Simulation summary

r2SCAN gives BaPd2In9 [P6/mmm, No. 191] an interband ε2 (0.5 eV) of 82, an interband ε2 (0.75 eV) of 69, an interband ε2 (1 eV) of 71, an interband ε2 (1.25 eV) of 61, an interband ε2 (1.5 eV) of 45 and an interband ε2 (2 eV) of 23.